We ran r2SCAN ΔSCF on r2SCAN+rVV10 geometries on a C atom (in C6H6, which has no bond to the surface; bonded to H and 2 C; one of 6 alike) of reacted (benzene)(1,3-cyclohexadiene)ruthenium (split into C6H8Ru (on Mo and O) and C6H6 (with no bond to the surface)) on p(2×1)-O/Mo(110) (0.5 ML, threefold hollow) (coverage = 0.89/nm2) (remark: its lab check passed, but had no case like this; other products may be lower; a charge-transfer final state, so the main line may lie higher) and found that its C 1s core-electron binding energy (CEBE) from E_F on a scale anchored to one measured line is 284.23 eV.